hexagonal GaN, point defect Re_Ga, net spin 0 μB at charge +4 and 1 μB at charge +3 by HSE06 (remark: an unsure charge correction) → configuration coordinate displacement ΔQ for the +4/+3 transition 1.42 amu^½ Å, maximum ionic displacement between the +4 and +3 charge states 0.07 Å
Pca2₁ ZrO2 with 12.5% Ce on the cation sites, (001) film at -2% biaxial strain, one quasi-random Zr28Ce4O64 cell by r2SCAN (remark: not checked against measurements) → mean static dielectric constant at fixed strain 27.0, film k value (static, out-of-plane, fixed strain) 31.4, average high-frequency dielectric constant ε_∞ 5.29, static dielectric constant along the long a axis at fixed strain 22.5, clamped static relative permittivity along b 27.0, static relative permittivity ε_r along the polar c-axis at constant strain 31.4
MoCp2Cl2 adsorbed on Mo(110) by rev-vdW-DF2 (remark: some starts fell apart, so it may be short-lived) → change in zero-point energy upon adsorption -0.24 eV, net adsorbate charge (Bader partitioning of the electron density) -1.68 e, work function change upon adsorption at one adsorbate per 1.75 nm² -0.89 eV, maximum harmonic vibrational wavenumber of the adsorbate 3154 cm-1
C2H4⁺ formation from gas-phase C2H5 (e⁻ + C2H5 → C2H4⁺ + H + 2e⁻), parent molecule: ethyl radical by PBE0-D3(BJ)//ωB97X-D3(BJ) (remark: not checked against measurements) → thermochemical reaction threshold ΔE(0 K) 11.87 eV